tetragonal Rh3Cu [I4/mmm], Ag_Cu, on 1 of 8 sublattice sites; BEEF-vdW; density of states within about 0.4 eV of the Fermi energy: 1.248 states/eV per atom
Hf2TaNbC4 [I4/mmm], neutral Hf vacancy, 32-atom cell; PBEsol; density of states within about 0.4 eV of the Fermi energy: 0.288 states/eV per atom
hexagonal TaV3Te8 [P-6m2]; r2SCAN+D3(BJ); density of states within about 0.4 eV of the Fermi energy: 0.426 states/eV per atom; degree of spin polarisation around EF: 40.28 %; largest on-site spin moment: 1.413 μ_B
orthorhombic Hf4Zr2C3N3 [Pmm2], neutral V_Hf (site 3 of 4), supercell of 24 atoms; HSE03; density of states within about 0.4 eV of the Fermi energy: 0.141 states/eV per atom
trigonal NaGeBiTe3 [P3m1], neutral V_Bi, supercell of 24 atoms; PBEsol (remark: doubtful: the moment doesn't fit the electron count, so bands are partly filled on this k-mesh); theoretical width of the largest electronic gap close to EF: 0.744 eV; theoretical energy gap between occupied and unoccupied states: 0.000 eV
cubic WSnO4, Al_Sn, on 1 of 4 sublattice sites; r2SCAN; M_tot per cell: 1 μ_B; largest on-site spin moment: 0.228 μ_B
Mn3GeC [Pm-3m]; PBEsol; cell length a: 3.743 Å
monoclinic Sc3AsTe3 [P2_1/m], neutral V_Sc (next to 1 As and 5 Te), supercell of 28 atoms; MS-PBEl; density of states within about 0.4 eV of the Fermi energy: 0.328 states/eV per atom
tetragonal MgScHf(100) surface [P4/nmm], 11.1-Å-thick slab; r2SCAN+SOC (remark: doubtful: it includes the strain energy of another functional's geometry); specific surface energy: 1.43 J/m^2
tetragonal NdRu2Ge2(100) surface [I4/mmm], 4.2-Å-thick slab; r2SCAN (remark: 4f levels left out); theoretical band gap: 0.00 eV
TiRuIrSn [I-4m2], Zn substituting for Sn, 1 in 8; AM05; density of states within about 0.4 eV of the Fermi energy: 0.402 states/eV per atom
rhombohedral Ba2MgAu6Si(11-20) surface [R-3m], 10.1-Å-thick slab; r2SCAN; specific surface energy: 0.66 J/m^2